Calculated properties

compound & symmetry & case & method & remark & result \\
\hline
gadolinium-doped Hf0.75Zr0.25O2, monoclinic P21/c polymorph, 12.5% cation-site substitution, 3.12% of O sites vacant as compensation & - & stress-free, one quasi-random Hf21Zr7Gd4O62 cell & LDA & not checked against measurements; 4f levels left out & calculated E_gap (counting any defect levels) 3.6 eV \\
A-type La2O3 & - & carbon atom occupying an oxygen lattice site, net spin 1 μB at charge +3 and 2 μB at charge +2, in a metastable form at charge +2 & DD-r2SCAN & one charge is never the lowest (negative U); the host also self-traps holes; such values missed their lab check & vertical emission energy for radiative hole capture at charge state +2 3.28 eV; vertical optical transition energy for hole ionization at q = +3 5.65 eV \\
VSi2 & P6_222 & V_Si–Br complex, Br next to 5 V and 9 Si, including the vacancy's formation, Br taken from Br2 gas, removed Si referred to the pure element & r2SCAN+rVV10 on rescaled r2SCAN geometries & not checked against measurements & dissolution energy neglecting zero-point vibrations 3.34 eV; dissolution energy with r2SCAN zero-point correction 3.37 eV \\
amorphous In-Ga-O with In:Ga = 2:1 & - & O atom (bonded to 4 In; 3.62 Å from the defect) at interstitial H (charge +1; as a hydroxyl; nearest metals Ga at 2.4 Å, In at 2.6 Å, Ga at 2.9 Å, In at 2.9 Å and In at 3.1 Å) & HSE06 on r2SCAN geometries & such values missed their lab check; a learned potential made the glass & ¹⁷O quadrupolar coupling constant C_Q -2.61 MHz \\
CH3OH* dissociation to CH3* + OH* on Ru(10-15) with 1.2 chd/nm² preadsorbed & - & 1.69 nm² cell, chd: 1,3-cyclohexadiene & optB88-vdW//rev-vdW-DF2 & the same calculation in rev-vdW-DF2 missed its lab check on clean surfaces' barriers & forward barrier E_a,fwd, referenced to the adsorbed reactant 1.43 eV; reverse activation barrier from the separately adsorbed products 2.62 eV; E_a,app (from the gas-phase reactant) 0.58 eV \\
NiSi2 & Fm-3m & nitrogen diffusing interstitially & r2SCAN+rVV10 + harmonic transition-state theory on rescaled r2SCAN geometries and vibrations & not checked against measurements & log₁₀ D (D in m²/s) at 100 °C -11.0; log₁₀ D (D in m²/s) at 400 °C -8.8; log₁₀ D (D in m²/s) at 800 °C -8.1; apparent activation energy of the diffusion coefficient at 400 °C 0.32 eV; log10 of the diffusion pre-exponential factor D_0 (m²/s) at 400 °C -6.4 \\
a single W adatom on Ta(110) with Ga in a quarter of its top layer & - & - & RPBE & not checked against measurements; the added element's arrangement is assumed & activation energy for adatom hopping along the easiest direction 1.419 eV; barrier for replacement of a surface-layer atom by the adatom (exchange process) 0.951 eV \\
aqueous oxidation of the Si-H bond of Si(GeH3)3-H (a SiGe cluster model) by H2O2 with F⁻ & - & 3 further explicit waters, etchant at 1 mol/L, its parts already together, multistep oxidation & ωB97M-V/C-PCM//B3LYP-D4 & this method missed its lab check & complexation free energy at 25 °C (reactant complex minus separated reactants) 41.8 kJ/mol; Gibbs free energy of the first transition state (Si-F bond formation) relative to the separated reactants at 25 °C 54.3 kJ/mol; Gibbs free energy of the intermediate (adduct) relative to the separated reactants at 25 °C 40.8 kJ/mol; Gibbs free energy change from the separate reactants to transition state 2 (O–H bond formation, Si–H and O–O bond rupture, H transfer) at 25 °C 131.2 kJ/mol; G_rel of the product complex (25 °C, reference: infinitely separated reactants) -382.6 kJ/mol \\
thermal ALD of Co on Co(0001) from Co(CH2CHCH2)(CO)3, then H2O2 & - & doses: 10 Pa for 2 s then 100 Pa for 10 s, with 5 s purges & a mean-field microkinetic model on r2SCAN+rVV10//rev-vdW-DF2 (worse than guessing on published processes) & this model missed its lab check; the model has no sink for the precursor's carbon, so any that stays limits growth; saturation is unsure, as dense layers rebuild the surface; unlimited, CVD-like growth from an endless supply of gas, with solid C favoured; the precursor alone deposits more if its residues can form a compound & net growth per cycle (GPC) of Co at 300 °C 17 atoms/nm²; net growth per cycle (GPC) of Co at 400 °C 27 atoms/nm² \\
Zr(NEtMe)4 adsorbed on bare TiN(111), ending in Ti & - & coverage 0.68 per nm², intact & rev-vdW-DF2 & may include a change of the slab's magnetic state; at best metastable, as a reacted form is lower in r2SCAN+rVV10 & d_min(N_ads-Ti_surf) 2.23 Å \\
the aqueous conversion of [Pb(C2H5O7P2)(H2O)3]⁻ (square pyramidal, singlet, ligand bound by 2 phosphoryl O, protonated at alcohol O and phosphoryl O) to [Pb(C2H5O7P2)(H2O)]⁻ (trigonal pyramidal, singlet, ligand bound by 2 phosphoryl O, protonated at alcohol O and phosphoryl O) & - & balanced by liquid water; ligand, in any protonation state: 1-hydroxyethane-1,1-diphosphonate & ωB97M-V/SMD//B3LYP-D4 with 12 explicit outer waters and a learned potential's vibrations & not checked against measurements; unsure by about 10 kJ/mol & standard Gibbs energy change at 25 °C 5.0 kJ/mol \\
Al(N(CH3)2)Cl2/NiAl(100) (Al-terminated) & - & - & optB88-vdW//rev-vdW-DF2 & the same calculation in rev-vdW-DF2 missed its lab check & chemisorption or physisorption energy (negative if bound) -3.16 eV; formation energy with Al(s), CH4(g), NH3(g), HCl(g) and H2(g) as reference species -4.00 eV \\
clean (110) surface of tungsten & - & F atom (bonded to W; F-W 1.87 Å) of intact adsorbed WF6, coverage 0.88 per nm² & r2SCAN on r2SCAN+rVV10 geometries & at best metastable, as a reacted form is lower; a charge-transfer final state, so the main line may lie higher & Q_Bader of F (final state, incl. core-hole charge) 0.03 e; extra electrons in the adsorbate's Bader volumes with the core hole relative to the ground state (overestimate of charge transfer) 0.82 \\
C & Fd-3m & Be on C's site next to Si on C's site, in its lowest form at each charge & HSE & - & lowest principal value of the defect elastic dipole, q = -1, Fermi energy at the valence-band maximum (expansion positive) 19.4 eV; intermediate principal component of the defect elastic dipole in charge state -1, Fermi energy at the valence-band maximum, positive for a defect that expands the host 39.8 eV; largest elastic dipole eigenvalue at charge -1, Fermi energy at the valence-band maximum (positive if the lattice expands) 39.8 eV \\
zinc-blende GaP & F-43m & phosphorus monovacancy complexed with a magnesium atom occupying a gallium lattice site, charge +1, spin 1/2, about C3v symmetry, nucleus: Mg with 3 P at 2.46 Å, part of the defect, 3.95 Å from the atom with the most spin & r2SCAN on HSE06 geometries & this charge is never the stable one; the isotropic part lacks core polarization & isotropic HFCC of magnesium-25 -4.08 MHz; anisotropic ²⁵Mg hyperfine coupling constant b (A∥ = a + 2b) -1.38 MHz \\
amorphous 5:1:6 indium-gallium-zinc oxide & - & In atom (with a share of the trapped electrons; neighbours O at 2.14, 2.20, 2.24 and 2.36 Å; H at 2.03 Å; nearest metal In at 2.89 Å; 1.85 Å from the defect) at an O vacancy with one H 2.6 Å away (charge -1; as H on metal; the missing O was bonded to 2 In and 2 Zn; the metals nearest to the vacant site are In at 1.6 Å, In at 1.9 Å, Zn at 2.6 Å, Zn at 2.7 Å and Zn at 2.9 Å) & r²SCAN & such values missed their lab check, which had only other elements; a learned potential made the glass; it may ionize in a larger cell; metals trap two of the electrons, and in HSE06 such forms are almost never as stable as charge +1 & C_Q (e²qQ/h) of ¹¹⁵In 162 MHz; electric field gradient asymmetry parameter 0.83 \\
beta-Si3N4 & P6_3/m & nitrogen monovacancy complexed with a titanium atom occupying a silicon lattice site, on the N site with 3 Si neighbours at a mean 1.74 Å, net spin 0 μB at charge -1 and 1 μB at charge -2, in a metastable form at charge -1 & HISS & such values missed their lab check & PL FWHM (0 K, electron capture, initial charge -1) 0.55 eV; PL FWHM (0 K, hole capture, initial charge -2) 0.55 eV \\
monoclinic Hf0.5Zr0.5O2 (P21/c) & - & clamped to the polar phase's (011) plane at +2% biaxial strain, in its own lowest orientation, one quasi-random Hf16Zr16O64 cell & r2SCAN+rVV10 & not checked against measurements & total energy difference with respect to the Pca2_1 ferroelectric film 22.6 meV per formula unit \\
gaseous Al(hfac) & - & name: (hexafluoroacetylacetonato)aluminium & binary-encounter-Bethe (BEB) theory on G0W0 levels//ωB97X-D3(BJ) & not checked against measurements & total electron ionization cross section at 10 eV 0.481 Å²; total electron ionization cross section at 12 eV 1.18 Å²; total electron ionization cross section at 15 eV 2.36 Å²; total electron ionization cross section at 20 eV 5.24 Å²; total electron ionization cross section at 30 eV 11.2 Å²; total electron ionization cross section at 50 eV 17.5 Å² \\
first transition state in water of acid Si-O bond hydrolysis in Si(OH)3-OSi(OH)2F, cluster model of SiO2, with H3O⁺ & - & 3 further explicit waters, etchant at 1 mol/L, associative path; at this point: Si-O forms and H transfer & B3LYP-D4/C-PCM & - & Si(central)–O(leaving) bond length 1.622 Å; magnitude of the imaginary vibrational frequency 155 cm⁻¹; incipient Si–O bond length 2.349 Å; attack angle relative to the bond to the leaving group 85 ° \\
clean (111) surface of iridium & - & surface Ir atom (bonded to H and 9 Ir; level with the adsorbate-free surface's top heavy atom; one of 4 alike) beside the adsorbed product of the step SiH3* → SiH2* + H* (earlier: SiH4 dissociates at its bond to H), coverage 0.98 per nm² & r2SCAN on r2SCAN+rVV10 geometries & one H had left the Si atom beforehand, which the equation doesn't show; the product may have lower forms & Ir Bader charge (ground state) -0.03 e; Q_Bader of Ir (final state, incl. core-hole charge) -0.19 e \\
amorphous Ga-Zn-O with Ga:Zn = 1:2 & - & O atom (bonded to 1 Ga and 2 Zn; 3.66 Å from the defect) at an O vacancy (charge 0; the missing O was bonded to 2 Ga and 1 Zn; nearest metals Zn at 1.5 Å, Ga at 1.9 Å, Ga at 2.4 Å, Zn at 3.2 Å and Zn at 3.4 Å) & HSE06 on r2SCAN geometries & such values missed their lab check; a learned potential made the glass & ¹⁷O quadrupolar coupling constant C_Q 5.51 MHz \\
amorphous In-Zn-O with In:Zn = 1:2 & - & In atom (bonded to 5 O at 2.08 to 2.30 Å), defect-free, quenched sample 4 & r²SCAN & such values missed their lab check, which had only other elements; a learned potential made the glass & C_Q (e²qQ/h) of ¹¹⁵In -149 MHz; electric field gradient asymmetry parameter 0.89 \\
Ta4N5 & I4/m & Re migration by the interstitial mechanism & PBEsol on r2SCAN geometries & not checked against measurements; a lower path may be missing & barrier to long-range 3D migration 5.13 eV; solution energy at the highest saddle point, relative to bulk Re 8.44 eV \\
clean (100) surface of copper & - & N atom (in C6H18N3Ti; bonded to 2 C and Ti, and to Cu of the surface) of the adsorbed product of the step Ti(NMe2)4 → Ti(NMe2)3* + NMe2*, coverage 0.99 per nm² & RPBE ΔSCF on r2SCAN+rVV10 geometries & not checked against measurements; the product may have lower forms & N 1s binding energy shift with respect to N bound to 2 C and one Ti in gas-phase TDMAT (work function of the adsorbate-free surface added) 0.13 eV \\
IrCl(CO)2 + N2O → IrOCl(CO)2 + N2 (O transfer, gas phase) & - & - & ωB97M-V//ωB97X-D3(BJ) & this method missed its lab check on activation energies; part of the path wasn't followed, so the barrier may be higher; strong spin-orbit coupling is left out; a far lower saddle may exist & enthalpy of the singlet transition state relative to the separated reactants at 298 K 84.7 kJ/mol \\
gaseous GeCl3(NiPr2) & - & name: trichloro(diisopropylamino)germane & G0W0@ωB97X-D3(BJ)//ωB97X-D3(BJ) & - & ionisation energy of occupied level 13, counted from the highest, degenerate levels grouped 14.9 eV; ionisation energy of occupied level 14, counted from the highest, degenerate levels grouped 15.3 eV; ionisation energy of occupied level 15, counted from the highest, degenerate levels grouped 15.9 eV; ionisation energy of occupied level 16, counted from the highest, degenerate levels grouped 16.8 eV; ionisation energy of occupied level 17, counted from the highest, degenerate levels grouped 17.6 eV; ionisation energy of occupied level 18, counted from the highest, degenerate levels grouped 19.2 eV \\
HfSiO4 & I4_1/amd & cobalt atom occupying a hafnium lattice site, charge -1, spin 2, about C2v symmetry, nucleus: Hf with 8 O at 2.10 to 2.28 Å, 3.49 Å from the atom with the most spin, mean of 2 alike & PBEsol on HSE06 geometries & hardly checked against measurements for such a metal; the isotropic part lacks core polarization & A_iso(¹⁷⁷Hf) -1.13 MHz; ¹⁷⁷Hf dipolar HFC A_dip (A∥ = A_iso + 2A_dip) -0.10 MHz \\
fluorinated α-Al2O3 (0001) surface with an F coverage of 15.3 nm⁻² & - & ligand transfer F* + SiH2Cl2 → Cl* + SiH2FCl, which hands Cl to a top Al atom (originally bonded to 3 O and 3 F), 1.37 nm² cell & HSE06-D3(BJ)//r2SCAN+rVV10 & r2SCAN+rVV10 missed its lab check on barriers; a surface atom is also pulled from its site & ΔE‡ relative to the adsorbed state 3.08 eV; apparent activation barrier relative to the separated reactants 2.71 eV; reverse activation energy from the adsorbed products 0.96 eV; overall barrier including desorption (largest rise from any state to a later one) 3.08 eV \\
reaction Rh(CH2CHCHCH2)(Cp)* → Rh(CH2CHCCH2)(Cp)* + H* on Rh(111) precovered with 1.9 (Cp) per nm² & - & 1.57 nm² cell & optB88-vdW//rev-vdW-DF2 & the same calculation in rev-vdW-DF2 missed its lab check on clean surfaces' barriers; an adsorbate's ring lies on the surface, and has nearly left its metal; an adsorbed state may be short-lived; DFT didn't follow the whole path & forward barrier E_a,fwd, referenced to the adsorbed reactant 0.92 eV \\
C-type Y2O3 & - & interstitial oxygen complexed with a silicon atom occupying an yttrium lattice site, charge +1, C1 symmetry, local vibrational mode: the 2nd highest of 5, mainly a stretch of O-Si & r²SCAN & its lab check passed, but had no case like this & vibrational frequency in the harmonic approximation 884 cm⁻¹; wavenumber ν̃ in the harmonic approximation (Si-30 replacing Si-28 on the defect's Si site) 872 cm⁻¹; ω_harm (¹⁶O→¹⁸O, one O at 1.65 Å from defect Si) 869 cm⁻¹ \\
HfO2 & Pca2_1 & hydrogen in an interstitial position complexed with an yttrium atom occupying a hafnium lattice site, charge -1, spin 1/2, about C1 symmetry, nucleus: O with 2 Hf at 2.01 to 2.04 Å and 1 Y at 2.29 Å, 2.37 Å from the atom with the most spin & DD-PBE0 on HSE06 geometries & this charge is never the stable one; the electron may be partly the host's own & ¹⁷O isotropic hyperfine coupling constant -13.9 MHz; ¹⁷O dipolar hyperfine coupling T (A∥ = a_iso + 2T) -6.59 MHz; nuclear quadrupole coupling constant of ¹⁷O 1.04 MHz; net unpaired spin inside the atomic Voronoi polyhedron 0.040 electrons \\